DFT results

At the r2SCAN on HSE06 geometries level, the Si–W complex (Si_Hf–W_Hf) in baddeleyite-type HfO2 (charge -2, spin 1, about C1 symmetry, nucleus: O with 3 Hf at 2.04 to 2.15 Å, 2.76 Å from the atom with the most spin) (remark: may be spin-contaminated) shows a nuclear quadrupole coupling constant of ¹⁷O of 1.81 MHz and a Voronoi spin population of the atom of 0.054 electrons.